| compound | space group | system | functional | calculated largest gap near EF [eV] | calculated gap between the highest occupied and lowest unoccupied levels [eV] | measured |
|---|---|---|---|---|---|---|
| hexagonal Li3Sb | P63/mmc | under +2.4% of biaxial strain in the (0001) plane | HSE06 | 1.101 | 1.101 | Li3Sb (hexagonal, P63/mmc): band gap 1.0 eV (n-type photocathode) |
| monoclinic Cd2ZnSeTe2 | No. 8 | arsenic substituting for selenium (As_Se), substituted fraction x = 1/6 | PBEsol | 0.636 | 0.000 | - |
| monoclinic Sr3Ga2As4 | No. 15 | - | evGW0@r²SCAN | 1.230 | 1.230 | - |
| β-barium orthotitanate | - | - | PBEsol+U | 4.186 | 4.186 | - |